Calculated properties

W2TaGeSi5 (space group Cm) by DFT (PBEsol) (remark: doubtful: it includes the strain energy of another functional's geometry) => E_form -0.4 eV per atom
Sn2CS2 (space group I4/mmm, #139) by PET-MAD-S 1.6 (machine-learned potential) (remark: doubtful: it includes the strain energy of another functional's geometry) => E_form 0.5 eV per atom